DFT results

Calculations on SnHf$_2$Sr$_3$O$_9$ in P4/mmm (shear strain of +1.8% between the [110] and [001] directions) with r2SCAN meta-GGA yield a hole effective mass m$_h$* harmonically averaged over directions of 1.366 m₀. Calculations on antarcticite (CaH$_{12}$O$_6$Cl$_2$) with AM05 yield a hole effective mass m$_h$* harmonically averaged over directions of 1.801 m₀.